* Hf<sub>2</sub>SSe<sub>5</sub>Zr (P3m1, no. 156), at the lattice parameters of Hf<sub>2</sub>TiSSe<sub>5</sub>: r²SCAN+D3(BJ) calculated band gap 0.37 eV
* KLiS (P63/mmc): HSE06 hybrid DFT calculated band gap 3.79 eV
* SmIr2Sn2 intermetallic (I4/mmm, tetragonal): LDA+U calculated band gap 0.00 eV
* CdHgSe2 (P4/mmm): HSEsol calculated band gap 0.00 eV
* Cs5H3F2 (C2/m): HSE06 hybrid DFT calculated band gap 3.90 eV
* FrAu2CuSe2 (C2/m), on the lattice of FrAu2CuS2: HSE06 hybrid DFT calculated band gap 2.01 eV
* As<sub>2</sub>Se<sub>3</sub> (C2/m, no. 12): PBE0 calculated band gap 1.62 eV [experimental value: As2Se3 (phase not stated): optical gap 1.78 eV (single crystal, 298 K, photon energy where absorption coefficient is 100 cm-1)]
* La4Pt2CuAg5 (Fmm2): BEEF-vdW calculated band gap 0.00 eV
* Al<sub>6</sub>Ge<sub>5</sub> (R-3c, no. 167): GW (G0W0 from r²SCAN) calculated band gap 0.78 eV
* CaLi<sub>2</sub>Sb<sub>2</sub>Sr (P-3m1, no. 164): DFT (PBEsol) calculated band gap 0.29 eV
* YCuIn5 (P4/mmm): HSEsol calculated band gap 0.00 eV
* AlAsPTl (R3m, no. 160): HSE06 hybrid DFT calculated band gap 0.75 eV